Simulation summary

* HfSiO₄ (hafnium orthosilicate) (space group F-43m, cubic): GGA-PBEsol (remark: doubtful) lowest optical-branch frequency at the BZ center (negative for an imaginary mode) 54.30 cm⁻¹